First-principles data

a-Si3N4 with an areal density of 4.3 per nm² for NH2 and 4.3 per nm² for NH, HfCl4 adsorbed on a full inhibitor layer of 1,2-ethanedithiol (bound by ethanedithiol + NH2* → C2H5S2* + NH3; 3.4 per nm²), less one molecule per cell,, 1.16 nm² cell by transition-state theory on HSE06-D3(BJ)//r²SCAN+rVV10 (remark: not checked against measurements; one patch of a glass that a learned potential made; the reference layer relaxed to a lower form; the slab has a lower form; with estimated vibrations) -> Ea(molecular desorption, 250 °C) in the Arrhenius rate law 1.48 eV, log10 of the rate constant for non-dissociative desorption in s⁻¹ at 150 °C -0.2, log10 of the rate constant for non-dissociative desorption in s⁻¹ at 250 °C 3.2, log10 of the rate constant for non-dissociative desorption in s⁻¹ at 350 °C 5.4
the Ti adatom on Si/Ti-terminated FeB-type TiSi(010), ideal cut by RPBE (remark: not checked against measurements; its lowest form is Ti on Si's site plus Si adatom; uses lower magnetic states in which it wasn't relaxed; this ideal face wouldn't be stable in equilibrium) -> effective formation energy (stoichiometric bulk reference, 300 °C) 0.98 eV
solid C6H16Cl2GeN2 (SMILES CN(C)CC[N+](C)(C)[Ge-]([Cl])[Cl]), molecular crystal, space group P21/c, 4 formula units per primitive cell by rev-vdW-DF2 -> average Ge-Cl bond distance 2.448 angstrom, average Ge-N bond distance 2.231 angstrom, intermolecular d_min(Ge···Cl) 3.31 angstrom, intermolecular d_min(Cl···H) 2.65 angstrom, closest approach of germanium atoms in different molecules 4.26 angstrom
sapphire (Al2O3), C_Al–Zr_Al center, charge +2, C3 symmetry, local vibrational mode: the highest of 2, 2-fold degenerate by r2SCAN meta-GGA -> mode kinetic energy fraction on the defect C 0.75, KE(O)/KE(mode) for O at 1.30 Å from defect C (maximum over 3 such atoms) 0.08, kinetic energy distribution (KED) fraction for the 2nd most contributing of 3 O atoms located 1.30 Å from the defect C 0.07, fraction of the mode's kinetic energy on an O atom 1.30 Å from the defect's C (3rd largest fraction among 3 such atoms) 0.07
CCHCO/Rh(111) adsorption system by rev-vdW-DF2 -> net atoms-in-molecules (AIM) charge of the adsorbate -0.69 e, work function change upon adsorption at one adsorbate per 1.01 nm² -0.10 eV, highest adsorbate normal-mode frequency (harmonic approximation) 3037 cm-1
amorphous multicomponent oxide with In, Ga and Zn cations in a mole ratio of 5:1:3, O atom (bonded to 3 In and 1 Zn; 2.46 Å from the defect) at interstitial H (charge -1; as H on metal; nearest metals In at 1.9 Å, In at 2.1 Å, Ga at 2.2 Å, Zn at 3.0 Å and Zn at 3.1 Å) by r2SCAN meta-GGA (remark: not checked against measurements; a learned potential made the glass; usually not the lowest form at this charge; without the cell's charged background, about 0.2 eV higher per unit of positive charge; with the core hole its sign may differ) -> O 1s binding energy shift without final-state effects, relative to the O average in the defect-free film -0.34 eV, defect-induced initial-state shift in the O 1s binding energy of the same atom -0.21 eV
c-[CH2CH2CH2CHCH] adsorbed on Al3Ti(110) with Al termination by rev-vdW-DF2 -> adsorption zero-point energy difference, adsorbed minus free state 0.01 eV, net atoms-in-molecules (AIM) charge of the adsorbate -0.07 e, work function change upon adsorption at one adsorbate per 1.4 nm² -0.48 eV, highest adsorbate normal-mode frequency (harmonic approximation) 3087 cm-1
wurtzite AlN with Sc on 41.7% of the cation sites, (0001) film at -3% biaxial strain, one quasi-random Al28Sc20N48 cell, uniform polarization reversal through the layered hexagonal structure by r2SCAN meta-GGA (remark: the same calculation in r2SCAN+rVV10 missed its lab check; real films switch at far lower fields) -> Ec,int from the path's maximum slope, forward direction 32.6 MV/cm, intrinsic coercive field from max. dE/dP along the path, backward switching 32.7 MV/cm
amorphous InGaZnO4 (cooled at 270 K/ps), O atom (bonded to 1 In and 2 Ga; 3.64 Å from the defect) at interstitial H (charge -1; as a hydroxyl; nearest metals Ga at 2.2 Å, Ga at 2.3 Å, Ga at 2.6 Å, Zn at 2.7 Å and Ga at 2.8 Å) by LAK on r²SCAN geometries (remark: such values missed their lab check; a learned potential made the glass; metals trap two of the electrons, and in HSE06 such forms are almost never as stable as charge +1; includes a lasting rearrangement of the glass) -> ¹⁷O quadrupolar coupling constant C_Q 4.92 MHz
gaseous GaBr3(thf)⁻, doublet, in loosely held pieces, anion of: tribromo(tetrahydrofuran)gallium by ωB97X-D3(BJ) -> shortest Ga–Br distance 2.393 angstrom, Ga–O separation 5.172 angstrom
aqueous [MoO3Cl]⁻, tetrahedral, singlet by B3LYP-D4/C-PCM with no outer waters -> harmonic wavenumber of the highest-frequency mode 962 cm-1
substitutional Cl at the Ti site 2.8 Å below the Si/Ti-terminated C54-TiSi2(131) surface, axes a < b < c, Cl relaxes off the site by r²SCAN+rVV10 on rescaled rev-vdW-DF2 geometries (remark: the same calculation in rev-vdW-DF2 missed its lab check on pure metals; metastable, as a structure with a displaced host atom lies over 1 eV lower; reference state: a host atom moved far off its site; reference state: metastable, as a structure with a displaced host atom lies lower) -> energy of segregation from the corresponding site 4.6 Å deep to this site (negative if favorable) -0.12 eV
Mo (110), bare, reaction MoO2Cl2 → MoO2Cl* + Cl* at a full inhibitor layer of 3-hexyne (bound by hexyne → C6H9* + ½ H2; 3.3 per nm²), less one molecule per cell,, 1.54 nm² cell by r²SCAN+rVV10 (remark: not checked against measurements; an unconfirmed saddle) -> ETS − E(separated reactants) -4.26 eV, transition-state energy relative to the adsorbed state 0.44 eV
SiO2 glass, reaction Si-O + NH3 → Si-NH2 + H-O of one molecule with one Si-O bond, at one 1.63 Å bond picked as typical, with the attacked Si bonded to 4 O, and the leaving O to 2 Si at an angle of 126° to the bond by r²SCAN+rVV10 (remark: this method missed its lab check on reaction energies; a learned potential made the glass) -> Gibbs free energy of reaction at 25 °C with each gas at 1 bar 1.59 eV, Gibbs free energy of reaction at 400 °C with each gas at 1 bar 2.22 eV, Gibbs free energy of reaction at 900 °C with each gas at 1 bar 3.01 eV
reaction Ru(C6H6)(tmm)(g) + 17/6 chd(g) → Ru(s) + 23/6 C6H6(g) + 2 C2H4(g) + 11/6 H2(g), chd: 1,3-cyclohexadiene, tmm: trimethylenemethane by rev-vdW-DF2 (remark: this method missed its lab check, putting depositions too far uphill) -> ΔEel for the reaction -1.72 eV, reaction free energy at 200 °C with each gas at 1 bar -4.65 eV, reaction free energy at 300 °C with each gas at 1 bar -5.16 eV, reaction free energy at 400 °C with each gas at 1 bar -5.68 eV
dissociation of adsorbed cyclo[CH(CH3)CH2CH2CH2CH2] into cyclo[C(CH3)CH2CH2CH2CH2]* and H* on Pt(111) by rev-vdW-DF2 -> transition-state C–H bond length for the bond being broken 1.58 angstrom, ν‡ (magnitude of the imaginary frequency, fixed slab) 918 cm-1, net Bader charge of the adsorbate at the transition state 0.26 e, zero-point energy correction to the forward activation energy -0.12 eV
hydroxyl-terminated wurtzite ZnO(0001) with bridging OH at a surface density of 5.6 nm⁻², Cl atom (bonded to Zn of the surface) of reacted SiMe3Cl (split into C3H9Si (on O) and Cl (on Zn)), coverage 0.92 per nm² by HSE06 ΔSCF on r²SCAN+rVV10 geometries (remark: its lab check passed, but had no case like this; the slab has an unscreened polarization field; the slab's own field lowers the top's lines by roughly 0.2 eV against the substrate's; other products may be lower) -> EB(Cl 2p3/2) (adsorbate-free surface E_vac = 0, calibrated to one experimental line) 201.52 eV
rhombohedral YOF [R-3m], C_i, with the pure elements as reservoirs by r²SCAN with HSE06 band edges (remark: a lower state may be missing; not checked against measurements) -> formation energy (EF = Eg/2) 5.71 eV, stable charge state q at midgap EF 1 e
water-solvated [Ag(CH2N5)(H2O)] complex, linear, singlet, ligand bound by 1 ring N; ligand, in any protonation state: 5-aminotetrazolate by B3LYP-D4/C-PCM with 12 explicit outer waters -> mean length of the bonds between Ag and the ligand's endocyclic N 2.097 angstrom, mean Ag–O(H2O) bond length 2.148 angstrom, number of solute–H···OH₂ hydrogen bonds to the outer waters 3, H-bond count with outer waters (solute as acceptor) 4
a bilayer of MoSSe (S-Mo-Se from the bottom) on MoSSe (Se-Mo-S from the bottom) in AbA BcB stacking, sites lettered from the bottom, anions in capitals by optB86b-vdW (remark: not checked against measurements) -> Ev vs. top-surface vacuum level -4.848 eV, conduction band minimum relative to the top vacuum level -3.907 eV
sulfur impurity at the CSL Σ5 (310)[001] symmetric tilt boundary in fcc silver, one solute atom per 1.07 nm² by r2SCAN meta-GGA (remark: not checked against measurements) -> surface segregation energy from a substitutional site in bulk Ag, solute at its most stable site on either fracture surface (negative if bound) -1.44 eV
tetragonal WSi2 [I4/mmm], C11b structure, under a constant hydrostatic pressure of 4 GPa, in tension along [001], other stresses relaxed, stress and strain counted from the hydrostatic state by RPBE (remark: past the first instability in r2SCAN) -> true axial stress σt under 10% tensile strain 32.0 GPa, true axial stress σt under 12.5% tensile strain 34.9 GPa, true axial stress σt under 15% tensile strain 36.4 GPa, true axial stress σt under 17.5% tensile strain 37.3 GPa, true axial stress σt under 20% tensile strain 36.9 GPa, true axial stress σt under 22.5% tensile strain 36.2 GPa
tetragonal ZrO2:Ti (P42/nmc, Ti at 6.25% of cations), clamped to the polar phase's (001) plane at +1% biaxial strain, in its own lowest orientation, one quasi-random Zr30Ti2O64 cell by DFT-LDA (remark: not checked against measurements) -> tr(ε∞)/3 5.57
RuF3 adsorbed on Al-terminated RuAl(100) precovered with 4.7 I per nm², 1.07 nm² cell by rev-vdW-DF2 (remark: this method missed its lab check on clean surfaces; an adsorbed state may be short-lived) -> change in adsorption energy relative to the clean surface (positive = weaker binding) 0.02 eV
SiO2/Si(110) stack, O atom (bonded to 2 Si at 1.64 to 1.66 Å with an angle of 130°; 2.5 Å from the defect's centre; 0.9 Å into the amorphous SiO2 from the interface) at interstitial H (charge +1; 1.2 Å into the Si from the interface) in a stack by PBEsol ΔSCF on HSE06 geometries (remark: atoms' shifts narrowly missed their lab check; one small model of the interface; includes a wider rearrangement of the stack) -> O 1s core-electron binding energy shift (ΔCEBE), zeroed at the interior average of the amorphous SiO2 film without the defect -0.18 eV, O 1s core-level shift in the initial-state approximation, relative to the average for atoms inside the amorphous SiO2 in the absence of the defect 0.91 eV, final-state relaxation component of the oxygen 1s photoemission shift from the average line inside the amorphous SiO2 before the defect is introduced -1.09 eV
gas-phase reaction GaMe2(OiPr) → GaMe2(OH) + propene by CCSD(T)//PBE0-D3(BJ) (remark: not checked against measurements) -> ΔH_rxn at 298 K 56.7 kJ/mol
the reaction CH2C(CH2)OH* → CH2C(CH)OH* + H* on Ni(111) by RPBE//rev-vdW-DF2 -> barrier height from the adsorbed reactant to the transition state 0.57 eV
cleavage of the NbF2Cl2–Cl bond in gas-phase NbF2Cl3 by r²SCAN-D4//ωB97X-D3(BJ) (remark: not checked against measurements) -> bond dissociation energy at 0 K 3.50 eV
boron-doped wurtzite AlN (16.7% of cation sites), (0001) film at 0% biaxial strain, one quasi-random Al40B8N48 cell by r²SCAN+rVV10 (remark: this method missed its lab check) -> square of the thickness-mode electromechanical coupling factor kt 3.7 %
Si-site-doped SiGe (F-43m) with 3.7×10²⁰ P atoms per cm³ (1.56% of that sublattice), ordered alloy, periodic array of neutral dopants, at the undoped r2SCAN lattice, no spin-orbit coupling by TASK on r²SCAN geometries (remark: the same calculation in HSE06 missed its lab check) -> optical effective mass m*_opt from rigidly filling the undoped host's conduction band with as many electrons 0.323 m₀, unscreened intraband plasma energy ħω_p of the dopant-free host with the Fermi level rigidly shifted to the same electron density 1.25 eV
aminated monoclinic HfO2(001), with 3.8 bridging NH2 and 3.8 bridging OH per nm², after replacing 0.9 NH2 per nm² by Br, 1.05 nm² cell by r²SCAN+rVV10 (remark: a rebuilt layer, which a real surface needn't reach; the starting surface has a lower form) -> number of broken back bonds per cell 2
orthorhombic Ru2Si [Pnma], migration of a lattice Ru atom into a neighboring V_Ru site, 2.75 Å jump with fractional vector -0.35, 0, 0.28, from the 4c Ru site whose nearest neighbor is Si at 2.45 Å to the 4c Ru site whose nearest neighbor is Si at 2.44 Å by RPBE (remark: not checked against measurements; may depend on the cell's size) -> energy barrier Eb 1.58 eV, backward hop barrier 1.40 eV